aqueous cleavage of the Si-O bond of Si(CH3)3-OSi(OH)3 (a cluster model of a silylated oxide or low-k film) by two HF, microsolvated by 3 additional H2O, c(preassociated etchant) = 1 mol/L, direct path without an adduct; ωB97M-V/C-PCM//B3LYP-D4 (remark: this method missed its lab check); reactant-complex free energy at 25 °C, referenced to the free reactants 37.7 kJ mol⁻¹; transition-state free energy at 25 °C for silicon–fluorine bond formation, silicon–oxygen bond cleavage and 5 hydrogen transfers, referenced to infinitely separated reactants 107.1 kJ mol⁻¹; relative free energy of the product complex (PC) at 25 °C, with the sum of the isolated reactants set to zero 21.5 kJ mol⁻¹
gas-phase dissociative ionization e⁻ + IrMe(CO)4 → IrMe(CO)3 + CO⁺ + 2 e⁻; ωB97M-V//ωB97X-D3(BJ) (remark: not checked against measurements); thermodynamic energy threshold E_thr at 0 K 15.05 eV
amorphous SiBCN with 8 at.% H (Si₂₈B₂₄N₅₄C₈H₁₀ model), reaction B-C + H2O → B-OH + H-C of one molecule with one B-C bond, at one 1.55 Å bond picked as typical, with the attacked B bonded to 2 N and 1 C, and the leaving C to 2 B and 2 Si at angles of 99°, 111° and 118° to the bond, in the product; r2SCAN+rVV10 (remark: the glass is a bond-switching model); B–C distance for the scissile bond (attacked to departing atom) 2.63 Å; separation between the B under attack and the incoming molecule's O 1.37 Å; distance between the attacking molecule's oxygen and the transferring hydrogen 2.53 Å; d(C_leaving–H_transferred) 1.06 Å
cubic PdAl₂ in Fm3̄m, single-crystalline, (111) top surface, in-plane current with I ⟂ [101̄], specularity parameter p = 0 at all surfaces; r2SCAN + a Boltzmann size-effect model (remark: not checked against measurements; its bulk resistivity comes from a calculation that missed its lab check); 295 K resistivity of a 5 nm-thick film 15.0 μΩ cm; 295 K resistivity of a 10 nm-thick film 10.5 μΩ cm; 295 K resistivity of a 20 nm-thick film 8.23 μΩ cm
(0001) face of ruthenium with 0.25 monolayer of atomic oxygen in a (2×2) superstructure on threefold hcp sites, reaction Pt(MeCp)Me3 → C9H15Pt* + H* (dissociative adsorption), 1.01 nm² supercell; r2SCAN+rVV10; zero-point energy correction to the activation energy from the adsorbed state -0.17 eV; ΔE_ZPE of the TS with respect to the separated reactants -0.18 eV; ZPE contribution to the adsorption energy of the precursor state before reaction -0.01 eV; zero-point correction to ΔE_rxn, from the separated reactants to the product -0.13 eV
beta-Ga₂O₃, W(Ga) center, charge +2, spin 1/2, on the Ga site with 6 O at a mean 2.00 Å, about Cs symmetry, nucleus: O with 1 W at 1.91 Å and 2 Ga at 1.93 Å, 1.91 Å from the atom with the most spin; PBEsol on HSE06 geometries; ¹⁷O A_iso 2.09 MHz; electron–nuclear dipolar coupling constant T for ¹⁷O (A∥ = A_iso + 2T) 1.59 MHz; ¹⁷O quadrupolar coupling constant CQ 3.63 MHz; integrated spin magnetization in the atom's Voronoi volume -0.004 electrons
clean W(110), reaction MoCl5 → MoCl4* + Cl* at a full inhibitor layer of butanethiol (bound by BuSH → C4H9* + S* + ½ H2; 2.7 per nm²), less one molecule per cell,, supercell area 1.48 nm², p_gas = 10 Pa; transition-state theory on r2SCAN+rVV10 (remark: not checked against measurements; an unconfirmed saddle; the product can fall back, so it assumes a further step that takes 1 s; with estimated vibrations); log10 of the net rate per site in s⁻¹ at 250 °C, ignoring competing reactions 0.5; log10 of the net rate per site in s⁻¹ at 400 °C, ignoring competing reactions 0.6; log10 of the net rate per site in s⁻¹ at 550 °C, ignoring competing reactions 0.7
ion-pair production in the gas phase (e + GeCl₃(OH) → GeCl₃⁺ + OH⁻ + e); CCSD(T)//ωB97X-D3(BJ) (remark: not checked against measurements); thermodynamic energy threshold E_thr at 0 K 10.94 eV
bare Cu(111), reaction Ru(EtCp)2 → C14H17Ru* + H* (by C-H scission; Ru(EtCp)2 = bis(ethylcyclopentadienyl)ruthenium), 0.88 nm² cell, gas at 10 Pa; transition-state theory on r2SCAN+rVV10 (remark: this method missed its lab check on sticking probabilities; crowded by its periodic images; with estimated vibrations); Arrhenius activation energy at 250 °C, relative to the adsorbed state 0.90 eV; log10(A / s⁻¹) for the reaction from the adsorbed state at 250 °C 12.4; log10 of the first-order rate constant for reaction of the adsorbed species, in s⁻¹, at 250 °C 3.7; log10 of the rate constant of the reverse reaction in s⁻¹ at 250 °C 4.0; log10 of the reactive sticking coefficient at 250 °C -2.8
formation of Al(CH₃)₂ and H₂ from AlH(CH₃)₂ and a free H atom via gas-phase abstraction; PBE0-D3(BJ)//ωB97X-D3(BJ) (remark: the same calculation in ωB97M-V missed its lab check on activation energies); enthalpy of activation at 298 K (doublet pathway, from separated reactants) -52.8 kJ mol⁻¹
Si2N2O in Cmc21, Cu on Si's site, charge -2, spin 1/2, about C1 symmetry, nucleus: N with 2 Si at 1.64 Å and 1 Cu at 2.02 Å, 2.02 Å from the atom with the most spin; DD-PBE0 on HSE06 geometries; ¹⁴N Fermi contact hyperfine constant 5.74 MHz; ¹⁴N anisotropic hyperfine constant b (A∥ = a + 2b) 1.43 MHz; ¹⁴N quadrupole coupling constant e²qQ/h -1.33 MHz; integrated spin magnetization in the atom's Voronoi volume 0.018 electrons
C₂H₆O₂(aq) ⇌ H⁺(aq) + C₂H₅O₂⁻(aq), ligand, in any protonation state: ethylene glycol; r2SCAN-D4/SMD//B3LYP-D4 with 12 explicit outer waters (remark: the method's mean absolute error on like measurements is 2.0 log units); pKa (25 °C) 10.0